Simulation summary

formula & case & method & remark & result \\
\hline
OH-terminated α-quartz SiO$_2$(0001) (geminal silanols, 9.7 OH/nm²) & etch step (*O)2SiCl2 + Cl2(g) → (*O)SiCl3 + *OCl (Cl2 breaking the Si-O back bond), cell area 1.44 nm² & r2SCAN+rVV10 & this method missed its lab check on barriers; a lower path may exist & E$_a$ (from the adsorbed state) 2.63 eV; saddle-point energy relative to the separated-reactant asymptote 2.32 eV; E$_a$,rev 0.26 eV; effective barrier (largest energy rise from an earlier to a later state along the pathway) 2.63 eV \\
amorphous HfO$_2$ surface bearing 6.7 OH groups per nm² & reaction O-H* + SiMe3(NHSiMe3) → O-SiMe3* + SiMe3(NH2) (SiMe3(NHSiMe3) = hexamethyldisilazane), surface cell area 1.19 nm² & HSE06-D3(BJ)//r2SCAN+rVV10 & r2SCAN+rVV10 missed its lab check on barriers; a lower path may exist; one patch of a glass that a learned potential made & activation barrier relative to the adsorbed state 1.05 eV; ΔE‡ relative to the separated reactants -0.27 eV \\
H/Si(001)-(2×1), H-covered everywhere but the reaction site & reaction Si2H6(g) → SiH3* + SiH3* (dissociative adsorption) at the two atoms of one dimer (bare Si and bare Si), 2.36 nm² supercell & HSE06-D3(BJ)//r2SCAN+rVV10 with a ωB97M-V cluster correction & r2SCAN+rVV10 missed its lab check on barriers & E$_a$ from the adsorbed state 0.77 eV; ΔE$_{TS}$ with reactants at infinite separation as reference 0.21 eV; E$_a$,rev 3.00 eV; overall reaction barrier, maximum energy rise from any state to a subsequent state 0.77 eV \\
pristine rutile TiO$_2$(110) & etch step CF4(g) → CF3 (on 1 O and 1 Ti) + F (on 1 Ti) (CF4 breaking its C-F bond), 1.15 nm² supercell & rev-vdW-DF2//r2SCAN+rVV10 & not checked against measurements; sensitive to the slab's thickness & E$_a$ from the adsorbed state 2.25 eV; saddle-point energy relative to the separated reactants 1.98 eV; reverse reaction barrier 3.54 eV; overall activation energy, taken as the largest climb from any state to a later one 2.25 eV \\
β-Si$_3$N$_4$(0001) surface with OH and NH densities of 6.0 and 6.0 nm⁻², respectively & reaction O-H* + Ru(EtCp)(NC4H4) → O-Ru(EtCp)* + pyrrole (Ru(EtCp)(NC4H4) = (ethylcyclopentadienyl)(pyrrolyl)ruthenium), surface cell area 1.50 nm² & optB88-vdW//r2SCAN+rVV10 & r2SCAN+rVV10 missed its lab check on barriers; the slab has a lower form & activation barrier relative to the adsorbed state 1.04 eV; ΔE‡ relative to the separated reactants -0.17 eV \\
amorphous Ta2O5 with 4.7 OH per nm² & reaction Mo(C6H6)2 → Mo(C6H6)* + C6H6, 1.27 nm² cell & rev-vdW-DF2//r2SCAN+rVV10 & r2SCAN+rVV10 missed its lab check on barriers; a lower path may exist; a structure isn't fully relaxed; one patch of a glass that a learned potential made; the products lie above the transition state; the slab has a lower form & activation barrier relative to the adsorbed state 1.73 eV; ΔE‡ relative to the separated reactants 0.75 eV \\
amorphous Al2O3 with 7.2 OH per nm² & reaction O-H* + BCl3 → O-BCl2* + HCl, 1.11 nm² cell & rev-vdW-DF2//r2SCAN+rVV10 & r2SCAN+rVV10 missed its lab check on barriers; a lower path may exist; includes a surface proton's move; one patch of a glass that a learned potential made; other bonds change too; the saddle may be that of another motion; the slab has a lower form & activation barrier relative to the adsorbed state 0.71 eV \\
H-covered Si(001)-2×1 & reaction SiH2(g) + H* → SiH3* (insertion in a surface bond) at a surface Ge atom next to Si, 2.36 nm² supercell & r2SCAN+rVV10 & not checked against measurements; no saddle was found & barrier height with respect to the start of the path 0.00 eV \\